{"formula": "K2MgGeO4", "sg": "I-4, no. 82", "xc": "DFT-r2SCAN", "mean electron mass [m_e]": 0.42}
{"formula": "SnSi5", "sg": "Imm2", "xc": "AK13", "remark": "doubtful", "mean electron mass [m_e]": 0.33}
{"formula": "PtSnSeS2", "sg": "C2/m, no. 12", "xc": "r2SCAN+rVV10", "remark": "doubtful", "mean electron mass [m_e]": 0.36}
{"formula": "Na2InGaTe4", "sg": "I-4", "xc": "DFT-PBEsol", "mean electron mass [m_e]": 0.19}
{"formula": "Cd4Pb2SSe5", "sg": "P3m1, no. 156", "xc": "DFT-r2SCAN", "mean electron mass [m_e]": 0.23}
{"formula": "Na2ZnSiSe4", "sg": "I-42m", "xc": "N12", "remark": "doubtful", "mean electron mass [m_e]": 0.43}
{"formula": "Ag2SnSe2Te", "sg": "Cmc2_1, no. 36", "xc": "DFT-r2SCAN", "remark": "doubtful: the gap is so narrow that the bands may be inverted", "mean electron mass [m_e]": 0.05}
{"formula": "ordered Sc0.625Ga0.375N", "sg": "Pmmm, no. 47", "xc": "DFT-PBEsol", "mean electron mass [m_e]": 0.24}
{"formula": "InGaSSe2", "sg": "Cc, no. 9", "xc": "DFT (LDA)", "mean electron mass [m_e]": 0.21}
{"formula": "Ca3Te2Se", "sg": "Immm, no. 71", "xc": "DFT-r2SCAN", "remark": "doubtful", "mean electron mass [m_e]": 0.38}
{"formula": "SrCaO4", "sg": "C2", "xc": "DFT-r2SCAN", "mean electron mass [m_e]": 1.18}
{"formula": "Li2TlPO4", "sg": "I-42m, no. 121", "xc": "GAM", "mean electron mass [m_e]": 0.71}
{"formula": "HgGaCl", "sg": "P3m1, no. 156", "xc": "TM", "mean electron mass [m_e]": 0.34}
{"formula": "BeCu2GeS4", "sg": "I-42m, no. 121", "xc": "PBEsol+D3", "remark": "doubtful", "mean electron mass [m_e]": 0.40}
{"formula": "Li6OTe2", "sg": "P-3m1, no. 164", "xc": "DFT-r2SCAN", "mean electron mass [m_e]": 0.65}
{"formula": "lithium hexafluorotitanate", "sg": "P-31m, no. 162", "xc": "WC", "remark": "doubtful", "mean electron mass [m_e]": 8.74}